Within r2SCAN+rVV10, a Pca2_1 Hf0.5Zr0.5O2 (101) slab in vacuum (8 cation layers) (P ∥ c, alt. Hf/Zr planes, O swapped for 2 F on both sides, 2× per side per 37 Å²) (remark: not checked against measurements; it may have no barrier to the lower form; only metastable) is found to have a vacuum level of the positively polarized surface relative to the negatively polarized surface of -1.03 eV.